Simulation summary

We ran r2SCAN+rVV10 on the reaction Si-O + HCl → Si-Cl + H-O of one molecule with one Si-O bond in porous carbon-doped oxide (SiCOH) with a methyl-to-silicon ratio of 2:3 (Si$_{27}$C$_{18}$O$_{45}$H$_{54}$ supercell) (at one 1.62 Å bond picked as typical, with the attacked Si bonded to 3 O and 1 C, and the leaving O to 2 Si at an angle of 141° to the bond, at the transition state) (remark: the glass is a bond-switching model) and found that its attacked-Si Bader charge is 3.05 e, its net atomic charge of the leaving O from Bader analysis is -1.54 e, its Bader charge q of the Cl from the incoming molecule is -0.74 e and its transferred-H Bader charge is 0.67 e.

When the reaction Si-O + H2 → Si-H + H-O of one molecule with one Si-O bond in organosilicate glass (SiCOH) with one methyl group to three Si (modelled as Si30C10O55H30) (at one 1.63 Å bond picked for a low product, with the attacked Si bonded to 3 O and 1 C, and the leaving O to 2 Si at an angle of 145° to the bond, in the product) is calculated with r2SCAN+rVV10 (remark: the glass is a bond-switching model), the attacked-Si Bader charge is 3.01 e, the net atomic charge of the leaving O from Bader analysis is -1.48 e, the QTAIM charge of the molecule's attacking H atom is -0.66 e and the transferred-H Bader charge is 0.66 e.

When the reaction Si-H + NH3 → Si-NH2 + H2 of one molecule with one Si-H bond in amorphous hydrogenated silicon nitride (SiN:H) with 20 atomic percent hydrogen (simulation cell Si$_{44}$N$_{62}$H$_{26}$) (at one 1.48 Å bond picked for a low transition state, with the attacked Si bonded to H at 1.48, N at 1.72, N at 1.73 and N at 1.75 Å, and the leaving H to 1 Si, in the product) is calculated with r2SCAN+rVV10 (remark: the glass is a bond-switching model), the attacked-Si Bader charge is 3.11 e and the Bader charge q of the N from the incoming molecule is -1.69 e.

We ran r2SCAN+rVV10 on the reaction Si-C + HF → Si-F + H-C of one molecule with one Si-C bond in hydrogenated amorphous silicon carbide (SiC:H) with 42% H (modelled as Si40C44H60) (at one 1.9 Å bond picked for a low transition state, with the attacked Si bonded to 4 C, and the leaving C to 4 Si at angles of 84°, 104° and 136° to the bond, in the product) (remark: the glass is a bond-switching model) and found that its attacked-Si Bader charge is 2.89 e, its net atomic charge of the leaving C from Bader analysis is -2.08 e, its Bader charge q of the F from the incoming molecule is -0.88 e and its transferred-H Bader charge is 0.02 e.

When the reaction Si-CH3 + HBr → Si-Br + CH4 of one molecule with one Si-CH3 bond in hydrogenated amorphous silicon carbonitride (SiCN:H) with 39% H (modelled as Si36N22C28H54) (at one 1.87 Å bond picked as typical, with the attacked Si bonded to 1 H and 3 C, and the leaving C to 3 H and 1 Si at angles of 105°, 113° and 114° to the bond, with the molecule beside it, before it reacts) is calculated with r2SCAN+rVV10 (remark: the glass is a bond-switching model), the attacked-Si Bader charge is 2.74 e, the net atomic charge of the leaving C from Bader analysis is -0.71 e, the Bader charge q of the Br from the incoming molecule is -0.12 e and the transferred-H Bader charge is 0.14 e.

When the reaction Si-O + CH3OH → Si-OCH3 + H-O of one molecule with one Si-O bond in SiO$_{2}$ in the amorphous state (at one 1.64 Å bond picked for a low transition state, with the attacked Si bonded to 4 O, and the leaving O to 2 Si at an angle of 128° to the bond, at the transition state) is calculated with r2SCAN+rVV10 (remark: a learned potential made the glass), the attacked-Si Bader charge is 3.26 e, the net atomic charge of the leaving O from Bader analysis is -1.54 e, the Bader charge q of the O from the incoming molecule is -1.36 e and the transferred-H Bader charge is 0.66 e.

We ran r2SCAN+rVV10 on the reaction Si-C + H2 → Si-H + H-C of one molecule with one Si-C bond in SiCO glass without hydrogen (carbon content 9 at.%, represented by Si$_{42}$C$_{10}$O$_{64}$) (at one 1.89 Å bond picked as typical, with the attacked Si bonded to 2 O and 2 C, and the leaving C to 4 Si at angles of 84°, 103° and 112° to the bond, in the product) (remark: the glass is a bond-switching model) and found that its attacked-Si Bader charge is 2.98 e, its net atomic charge of the leaving C from Bader analysis is -2.02 e, its QTAIM charge of the molecule's attacking H atom is -0.67 e and its transferred-H Bader charge is 0.06 e.

We ran r2SCAN+rVV10 on the reaction Si-H + H2 → Si-H + H2 of one molecule with one Si-H bond in hydrogenated amorphous Si network (H$_{12}$Si$_{108}$) in which 10% of the atoms are H (at one 1.49 Å bond picked as typical, with the attacked Si bonded to 1 H and 3 Si, and the leaving H to 1 Si, at the transition state) (remark: a learned potential made the glass; other bonds change too) and found that its attacked-Si Bader charge is 0.80 e, its net atomic charge of the leaving H from Bader analysis is -0.37 e, its QTAIM charge of the molecule's attacking H atom is -0.44 e and its transferred-H Bader charge is 0.07 e.